Computed values

rhombohedral Au1 Te2 Y1 in R3m, #160 by PW91 => E_form -0.77 eV/atom
trigonal Cd1 S3 Zn2 in P3m1, #156, [1-100] axis strained uniaxially by -3.6% by PET-OMat-S (machine-learned potential) => strain energy 6.205 meV per atom, uniaxial stress σ (positive in tension) -2.459 GPa
cubic Co2 Cr1 Si1 in Fm-3m, #225 by RPBE => average DOS within approximately ±0.2 eV of the Fermi level 0.541 states/eV per atom, average v_F 2.021 10⁵ m/s, spin polarisation near the Fermi level 99.95 %, largest on-site spin moment 1.973 μB
tetragonal ordered Hf0.25Zr0.75O2 in I-42m, #121, +0.75% biaxial strain parallel to (001) by PBE => mean atomic volume 11.6 Å3/atom
SnWO5 in Pmc21, +2% uniaxial strain along [001] by r²SCAN (remark: without LO-TO splitting) => highest phonon wavenumber at q = 0 (without LO–TO splitting) 1035 cm⁻¹
tetragonal Fe2 O6 Sr1 Zr1 in P4/mmm, #123 by PBEsol => a-axis lattice constant 3.703 Å, lattice parameter c 7.471 Å, mass density 6.266 g/cm3, nearest-neighbor distance averaged over all atoms 2.002 Å, shortest Zr–X distance (X in the first shell) 2.427 Å, longest Zr–neighbour distance in the first coordination sphere 2.618 Å
tetragonal Au5 Cl4 H1 in I4/mmm, #139, at 4.5 GPa by r2SCAN+D3(BJ) => a-axis lattice constant 9.936 Å, lattice parameter c 4.129 Å, mass density 9.188 g/cm3, nearest-neighbor distance averaged over all atoms 2.165 Å, shortest Cl–X distance (X in the first shell) 2.408 Å, longest Cl–neighbour distance in the first coordination sphere 2.408 Å
monoclinic Ag7 In3 in C2, #5 by PBE => a-axis lattice constant 10.21 Å, length of lattice vector b 5.195 Å, lattice parameter c 7.888 Å, mass density 9.429 g/cm3, nearest-neighbor distance averaged over all atoms 2.950 Å, lattice angle β of the conventional cell 112.2 °